Relaxed structures from a DFT study of interstitial Li at the P core of the Lomer edge dislocation in GaP (F-43m)

They can include metastable forms and reference structures, such as a clean host or a free molecule. Learned potentials proposed many of the starting structures, and made any amorphous part.

The defect in the dipole's cell (Ga280LiP280, charge +1), relaxed in r2SCAN:
561
Lattice="19.1433 -19.3605 -1.9294 19.1434 19.3605 1.9258 0 0 15.4207" pbc="T T T"
Ga 27.316 -6.125 -0.053
Ga 31.386 -6.125 -0.053
Ga 19.167 -17.303 -0.002
P 17.364 -15.869 -0.002
P 21.181 -15.923 -0.003
Ga 19.649 -11.775 -0.003
Ga 23.48 -11.815 -0.005
Ga 15.905 -11.669 -0.002
Ga 12.145 -11.504 -0.002
P 25.486 -10.467 -0.011
P 21.588 -10.391 -0.004
P 10.207 -10.253 -0.001
P 14.076 -10.259 -0.002
P 17.818 -10.337 -0.002
Ga 8.296 -6.413 -0.001
Ga 12.118 -6.413 -0.002
Ga 15.868 -6.31 -0.002
Ga 19.584 -6.223 -0.003
Ga 23.431 -6.213 -0.009
P 10.207 -5.158 -0.001
P 6.461 -5.022 -0.001
P 13.954 -5.022 -0.002
P 17.654 -4.84 -0.003
P 21.461 -4.827 -0.003
P 25.331 -4.76 -0.008
P 33.371 -4.761 -0.008
P 29.351 -4.638 -0.026
Ga 8.997 -1.189 -0.002
Ga 11.418 -1.189 -0.001
Ga 5.324 -0.792 -0.001
Ga 15.09 -0.792 -0.002
Ga 1.469 -0.715 -0.001
Ga 18.945 -0.716 -0.003
Ga 22.828 -0.667 -0.004
Ga 35.873 -0.667 -0.005
Ga 26.779 -0.562 -0.006
Ga 31.923 -0.562 -0.007
P 18.787 -18.649 1.926
Ga 21.39 -14.557 1.925
Ga 17.58 -14.508 1.925
P 23.401 -13.206 1.925
P 19.54 -13.141 1.925
P 15.835 -12.994 1.926
Ga 25.427 -9.068 1.925
Ga 10.207 -8.962 1.926
Ga 14.066 -8.966 1.926
Ga 17.818 -8.998 1.926
Ga 21.584 -9.005 1.925
P 8.273 -7.702 1.926
P 12.14 -7.702 1.926
P 15.945 -7.624 1.926
P 19.684 -7.59 1.925
P 23.518 -7.612 1.925
P 27.381 -7.575 1.924
Li 29.351 -6.151 1.926
Ga 10.207 -3.879 1.926
Ga 6.578 -3.715 1.926
Ga 13.836 -3.715 1.926
Ga 17.462 -3.484 1.925
Ga 21.28 -3.453 1.925
Ga 25.215 -3.364 1.925
Ga 33.487 -3.364 1.924
Ga 29.351 -3.163 1.924
P 8.451 -2.426 1.926
P 11.963 -2.426 1.926
P 4.918 -2.128 1.927
P 15.496 -2.128 1.925
P 19.283 -2.066 1.925
P 23.141 -2.032 1.925
P 35.56 -2.032 1.924
P 27.146 -1.918 1.925
P 31.556 -1.918 1.924
Ga 7.855 1.828 1.926
Ga 12.559 1.828 1.926
Ga 3.882 2.009 1.927
Ga 16.532 2.009 1.925
Ga 20.391 2.058 1.925
Ga 24.175 2.121 1.925
Ga 34.526 2.122 1.924
Ga 27.701 2.58 1.925
Ga 31.001 2.58 1.925
P 10.207 2.98 1.925
P 5.986 3.327 1.926
P 14.428 3.327 1.925
P 18.377 3.437 1.925
P 22.194 3.491 1.925
P 25.757 3.773 1.925
P 32.944 3.773 1.924
P 29.351 4.124 1.925
Ga 8.262 7.4 1.925
Ga 12.153 7.4 1.925
Ga 16.078 7.545 1.924
Ga 19.909 7.585 1.925
Ga 23.652 7.691 1.925
Ga 27.413 7.856 1.925
P 10.207 8.87 1.915
P 14.071 8.893 1.918
P 17.97 8.969 1.925
P 21.74 9.024 1.925
P 25.481 9.101 1.925
Ga 16.127 13.147 1.92
Ga 19.973 13.137 1.925
Ga 23.69 13.051 1.925
P 18.096 14.533 1.925
P 21.903 14.52 1.925
Ga 19.167 -17.302 3.853
P 17.364 -15.869 3.853
P 21.181 -15.923 3.853
Ga 19.649 -11.775 3.853
Ga 23.48 -11.815 3.854
Ga 15.905 -11.669 3.854
Ga 12.145 -11.504 3.854
P 25.486 -10.467 3.861
P 21.588 -10.391 3.853
P 10.207 -10.253 3.854
P 14.076 -10.259 3.853
P 17.818 -10.337 3.853
Ga 8.296 -6.413 3.854
Ga 12.118 -6.413 3.854
Ga 15.868 -6.31 3.853
Ga 19.584 -6.223 3.854
Ga 23.431 -6.213 3.858
Ga 27.315 -6.125 3.902
Ga 31.386 -6.125 3.901
P 10.207 -5.158 3.854
P 6.461 -5.022 3.854
P 13.954 -5.022 3.854
P 17.654 -4.84 3.853
P 21.461 -4.827 3.853
P 25.33 -4.76 3.857
P 33.371 -4.76 3.857
P 29.351 -4.637 3.874
Ga 8.997 -1.189 3.854
Ga 11.418 -1.189 3.854
Ga 5.324 -0.792 3.855
Ga 15.09 -0.792 3.853
Ga 1.469 -0.715 3.855
Ga 18.945 -0.716 3.853
Ga 22.828 -0.667 3.854
Ga 35.873 -0.667 3.853
Ga 26.779 -0.562 3.856
Ga 31.923 -0.562 3.855
P 7.424 0.514 3.854
P 12.99 0.514 3.853
P 3.518 0.664 3.855
P 16.896 0.664 3.853
P 20.77 0.711 3.853
P 24.655 0.786 3.853
P 34.046 0.786 3.852
P 28.231 1.3 3.853
P 30.47 1.299 3.853
Ga 10.207 4.441 3.854
Ga 6.145 4.707 3.854
Ga 14.27 4.707 3.853
Ga 18.168 4.803 3.853
Ga 21.978 4.852 3.853
Ga 25.66 5.096 3.853
Ga 33.041 5.096 3.852
Ga 29.351 5.371 3.853
P 8.245 5.962 3.854
P 12.169 5.962 3.854
P 16.156 6.154 3.853
P 20.018 6.219 3.853
P 23.722 6.367 3.852
P 27.418 6.574 3.852
P 31.284 6.574 3.852
Ga 10.207 10.271 3.854
Ga 14.131 10.293 3.854
Ga 17.974 10.355 3.853
Ga 21.74 10.363 3.853
Ga 25.492 10.394 3.853
P 16.04 11.748 3.854
P 23.613 11.737 3.853
P 12.177 11.785 3.854
P 19.873 11.77 3.853
Ga 18.277 15.908 3.853
Ga 22.095 15.877 3.853
P 20.274 17.295 3.853
P 18.788 -18.648 5.781
Ga 21.391 -14.557 5.781
Ga 17.58 -14.508 5.781
P 23.402 -13.206 5.782
P 19.54 -13.141 5.781
P 15.835 -12.994 5.781
Ga 10.207 -8.962 5.782
Ga 14.066 -8.966 5.781
Ga 17.819 -8.997 5.781
Ga 21.589 -9.002 5.782
Ga 25.469 -9.032 5.787
P 8.273 -7.702 5.782
P 12.141 -7.702 5.781
P 15.945 -7.624 5.781
P 19.686 -7.591 5.781
P 23.523 -7.615 5.783
P 27.41 -7.572 5.796
Ga 10.207 -3.879 5.781
Ga 6.578 -3.715 5.782
Ga 13.836 -3.715 5.781
Ga 17.462 -3.483 5.781
Ga 21.28 -3.452 5.782
Ga 25.213 -3.364 5.791
Ga 33.489 -3.364 5.791
Ga 29.351 -3.185 5.818
P 8.451 -2.426 5.781
P 11.963 -2.426 5.782
P 4.918 -2.128 5.782
P 15.495 -2.128 5.781
P 19.283 -2.065 5.781
P 23.139 -2.03 5.782
P 35.562 -2.03 5.781
P 27.148 -1.922 5.781
P 31.554 -1.922 5.781
Ga 7.856 1.828 5.782
Ga 12.559 1.828 5.781
Ga 3.882 2.009 5.782
Ga 16.532 2.009 5.781
Ga 20.391 2.058 5.781
Ga 24.175 2.121 5.782
Ga 34.527 2.122 5.78
Ga 27.7 2.58 5.781
Ga 31.001 2.579 5.781
P 10.207 2.98 5.782
P 5.986 3.327 5.782
P 14.428 3.327 5.782
P 18.376 3.438 5.781
P 22.194 3.491 5.781
P 25.757 3.773 5.78
P 32.944 3.773 5.78
P 29.351 4.124 5.78
Ga 8.262 7.4 5.782
Ga 12.153 7.4 5.782
Ga 16.078 7.545 5.783
Ga 19.909 7.585 5.781
Ga 23.652 7.691 5.78
Ga 27.413 7.857 5.78
P 10.207 8.87 5.792
P 14.071 8.894 5.79
P 17.97 8.969 5.782
P 21.74 9.024 5.78
P 25.481 9.101 5.78
Ga 16.127 13.147 5.787
Ga 19.973 13.137 5.782
Ga 23.69 13.051 5.78
P 18.097 14.533 5.782
P 21.903 14.521 5.781
Ga 19.168 -17.302 7.708
P 17.364 -15.869 7.708
P 21.182 -15.922 7.708
Ga 19.651 -11.774 7.708
Ga 23.485 -11.81 7.709
Ga 15.906 -11.669 7.709
Ga 12.145 -11.504 7.709
P 25.488 -10.462 7.711
P 21.589 -10.39 7.708
P 10.207 -10.253 7.709
P 14.076 -10.259 7.709
P 17.818 -10.337 7.709
Ga 8.296 -6.413 7.709
Ga 12.118 -6.412 7.709
Ga 15.869 -6.309 7.709
Ga 19.587 -6.222 7.708
Ga 23.442 -6.208 7.71
Ga 27.371 -6.12 7.716
Ga 31.33 -6.12 7.716
P 10.207 -5.158 7.709
P 6.46 -5.022 7.709
P 13.954 -5.023 7.709
P 17.655 -4.84 7.708
P 21.465 -4.828 7.708
P 25.35 -4.769 7.71
P 33.352 -4.77 7.71
P 29.351 -4.656 7.711
Ga 8.997 -1.189 7.709
Ga 11.418 -1.189 7.709
Ga 5.324 -0.792 7.71
Ga 15.089 -0.792 7.708
Ga 1.47 -0.715 7.71
Ga 18.944 -0.715 7.709
Ga 22.827 -0.666 7.71
Ga 35.875 -0.666 7.709
Ga 26.779 -0.566 7.712
Ga 31.922 -0.566 7.712
P 7.424 0.515 7.71
P 12.989 0.515 7.709
P 3.519 0.664 7.71
P 16.895 0.665 7.708
P 20.769 0.712 7.708
P 24.656 0.785 7.708
P 34.046 0.786 7.707
P 28.231 1.298 7.708
P 30.471 1.298 7.708
Ga 10.207 4.444 7.709
Ga 6.146 4.709 7.71
Ga 14.268 4.708 7.709
Ga 18.167 4.804 7.709
Ga 21.978 4.852 7.708
Ga 25.66 5.096 7.708
Ga 33.042 5.096 7.707
Ga 29.351 5.371 7.708
P 8.245 5.965 7.712
P 12.169 5.965 7.711
P 16.156 6.154 7.711
P 20.018 6.219 7.709
P 23.722 6.367 7.708
P 27.418 6.574 7.708
P 31.284 6.574 7.707
Ga 10.207 10.322 7.714
Ga 14.089 10.328 7.716
Ga 17.969 10.358 7.71
Ga 21.739 10.363 7.708
Ga 25.492 10.394 7.708
P 16.034 11.745 7.712
P 23.612 11.736 7.708
P 12.148 11.788 7.725
P 19.872 11.769 7.709
Ga 18.278 15.909 7.711
Ga 22.095 15.877 7.709
P 20.275 17.295 7.708
P 18.788 -18.648 9.635
Ga 21.392 -14.556 9.635
Ga 17.58 -14.508 9.635
P 23.402 -13.205 9.635
P 19.54 -13.141 9.635
P 15.835 -12.994 9.636
Ga 10.207 -8.962 9.637
Ga 14.066 -8.966 9.636
Ga 17.82 -8.997 9.636
Ga 21.592 -9 9.635
Ga 25.477 -9.026 9.635
Ga 29.351 -9.033 9.635
P 8.273 -7.702 9.637
P 12.141 -7.702 9.636
P 15.946 -7.624 9.636
P 19.687 -7.591 9.636
P 23.526 -7.614 9.635
P 27.415 -7.564 9.635
Ga 10.207 -3.879 9.637
Ga 6.578 -3.715 9.637
Ga 13.836 -3.715 9.636
Ga 17.462 -3.483 9.636
Ga 21.281 -3.452 9.635
Ga 25.217 -3.366 9.635
Ga 33.484 -3.367 9.635
Ga 29.351 -3.213 9.635
P 8.451 -2.426 9.636
P 11.963 -2.427 9.637
P 4.918 -2.128 9.637
P 15.495 -2.128 9.636
P 19.283 -2.065 9.636
P 23.141 -2.032 9.635
P 35.56 -2.032 9.634
P 27.151 -1.926 9.635
P 31.551 -1.926 9.635
Ga 7.856 1.829 9.637
Ga 12.558 1.829 9.636
Ga 3.883 2.01 9.638
Ga 16.531 2.01 9.636
Ga 20.39 2.059 9.636
Ga 24.175 2.121 9.636
Ga 34.526 2.122 9.634
Ga 27.7 2.58 9.635
Ga 31.001 2.579 9.635
P 10.207 2.982 9.637
P 5.987 3.328 9.637
P 14.427 3.328 9.637
P 18.376 3.438 9.636
P 22.193 3.491 9.636
P 25.757 3.773 9.635
P 32.944 3.773 9.635
P 29.351 4.124 9.635
Ga 8.265 7.411 9.637
Ga 12.149 7.411 9.637
Ga 16.073 7.55 9.638
Ga 19.907 7.586 9.636
Ga 23.652 7.692 9.635
Ga 27.413 7.857 9.635
P 10.207 8.88 9.638
P 14.07 8.899 9.64
P 17.969 8.969 9.637
P 21.739 9.024 9.636
P 25.481 9.101 9.635
Ga 19.97 13.138 9.636
Ga 23.689 13.051 9.635
Ga 16.116 13.152 9.639
P 18.093 14.533 9.637
P 21.902 14.52 9.636
Ga 19.167 -17.302 11.563
P 17.364 -15.869 11.563
P 21.182 -15.923 11.563
Ga 19.651 -11.774 11.563
Ga 23.485 -11.81 11.561
Ga 15.906 -11.669 11.564
Ga 12.145 -11.504 11.564
P 25.488 -10.462 11.559
P 21.589 -10.391 11.562
P 10.207 -10.253 11.564
P 14.076 -10.259 11.564
P 17.818 -10.337 11.563
Ga 8.296 -6.413 11.564
Ga 12.118 -6.412 11.564
Ga 15.869 -6.309 11.564
Ga 19.587 -6.222 11.563
Ga 23.442 -6.209 11.56
Ga 27.371 -6.12 11.554
Ga 31.33 -6.121 11.554
P 10.207 -5.158 11.564
P 6.46 -5.022 11.564
P 13.954 -5.023 11.564
P 17.655 -4.84 11.563
P 21.465 -4.828 11.562
P 25.35 -4.77 11.56
P 33.352 -4.77 11.56
P 29.351 -4.656 11.558
Ga 8.997 -1.189 11.564
Ga 11.418 -1.189 11.564
Ga 5.324 -0.792 11.565
Ga 15.089 -0.792 11.563
Ga 1.47 -0.715 11.565
Ga 18.944 -0.715 11.563
Ga 22.827 -0.666 11.561
Ga 35.875 -0.666 11.56
Ga 26.779 -0.566 11.558
Ga 31.922 -0.566 11.558
P 7.425 0.515 11.564
P 12.989 0.515 11.564
P 3.519 0.664 11.565
P 16.895 0.664 11.563
P 20.769 0.712 11.563
P 24.656 0.785 11.563
P 34.046 0.786 11.561
P 28.231 1.298 11.562
P 30.471 1.298 11.562
Ga 10.207 4.447 11.564
Ga 6.147 4.711 11.565
Ga 14.267 4.711 11.564
Ga 18.166 4.804 11.564
Ga 21.978 4.852 11.563
Ga 25.66 5.096 11.563
Ga 33.042 5.096 11.562
Ga 29.351 5.371 11.562
P 8.246 5.967 11.564
P 12.168 5.967 11.564
P 16.155 6.155 11.564
P 20.017 6.219 11.563
P 23.722 6.367 11.563
P 27.418 6.574 11.563
P 31.284 6.574 11.562
Ga 14.08 10.334 11.564
Ga 17.966 10.36 11.564
Ga 21.738 10.364 11.563
Ga 25.491 10.394 11.563
P 16.032 11.746 11.564
P 23.612 11.736 11.563
P 12.143 11.796 11.564
P 19.87 11.769 11.563
Ga 18.277 15.909 11.564
Ga 22.095 15.877 11.563
P 20.275 17.295 11.563
P 18.787 -18.649 13.491
Ga 21.39 -14.557 13.49
Ga 17.58 -14.508 13.491
P 23.402 -13.206 13.488
P 19.54 -13.141 13.49
P 15.835 -12.994 13.491
Ga 10.207 -8.962 13.492
Ga 14.066 -8.966 13.491
Ga 17.819 -8.997 13.491
Ga 21.589 -9.002 13.489
Ga 25.469 -9.032 13.483
P 8.273 -7.702 13.492
P 12.141 -7.702 13.491
P 15.945 -7.624 13.491
P 19.686 -7.591 13.49
P 23.523 -7.615 13.487
P 27.41 -7.573 13.474
Ga 10.207 -3.879 13.492
Ga 6.578 -3.715 13.492
Ga 13.836 -3.715 13.491
Ga 17.462 -3.483 13.49
Ga 21.28 -3.452 13.488
Ga 25.213 -3.364 13.479
Ga 33.489 -3.364 13.479
Ga 29.351 -3.184 13.451
P 8.451 -2.426 13.492
P 11.963 -2.426 13.492
P 4.918 -2.128 13.492
P 15.495 -2.128 13.491
P 19.283 -2.065 13.491
P 23.14 -2.03 13.489
P 35.562 -2.03 13.488
P 27.148 -1.922 13.489
P 31.554 -1.922 13.489
Ga 7.856 1.829 13.492
Ga 12.558 1.829 13.491
Ga 3.883 2.01 13.492
Ga 16.532 2.01 13.491
Ga 20.39 2.058 13.49
Ga 24.175 2.122 13.49
Ga 34.527 2.122 13.488
Ga 27.7 2.58 13.489
Ga 31.001 2.58 13.489
P 10.207 2.982 13.491
P 5.987 3.328 13.491
P 14.427 3.328 13.491
P 18.376 3.438 13.491
P 22.194 3.491 13.491
P 25.757 3.773 13.49
P 32.944 3.773 13.49
P 29.351 4.124 13.49
Ga 8.265 7.411 13.491
Ga 12.149 7.411 13.491
Ga 16.073 7.55 13.49
Ga 19.907 7.586 13.491
Ga 23.652 7.692 13.49
Ga 27.413 7.857 13.49
P 10.207 8.88 13.49
P 14.07 8.899 13.489
P 17.969 8.969 13.491
P 21.74 9.024 13.49
P 25.481 9.101 13.49
Ga 19.97 13.138 13.49
Ga 23.689 13.051 13.49
Ga 16.116 13.152 13.489
P 18.093 14.533 13.49
P 21.902 14.52 13.491
P 7.424 0.514 15.419
P 12.99 0.514 15.419
P 3.518 0.664 15.42
P 16.896 0.664 15.418
P 20.77 0.711 15.418
P 24.655 0.786 15.418
P 34.046 0.786 15.416
P 28.231 1.3 15.417
P 30.47 1.299 15.417
Ga 10.207 4.444 15.419
Ga 6.146 4.709 15.419
Ga 14.268 4.708 15.418
Ga 18.167 4.803 15.418
Ga 21.978 4.852 15.418
Ga 25.66 5.096 15.418
Ga 33.041 5.096 15.417
Ga 29.351 5.371 15.417
P 8.245 5.965 15.417
P 12.169 5.964 15.417
P 16.156 6.154 15.417
P 20.018 6.219 15.418
P 23.722 6.367 15.418
P 27.418 6.574 15.418
P 31.284 6.574 15.417
Ga 10.207 10.322 15.415
Ga 14.089 10.328 15.412
Ga 17.969 10.358 15.417
Ga 21.739 10.363 15.418
Ga 25.492 10.394 15.418
P 16.035 11.745 15.416
P 23.612 11.736 15.418
P 12.148 11.788 15.403
P 19.872 11.769 15.418
Ga 18.278 15.908 15.417
Ga 22.095 15.877 15.418
P 20.275 17.295 15.418
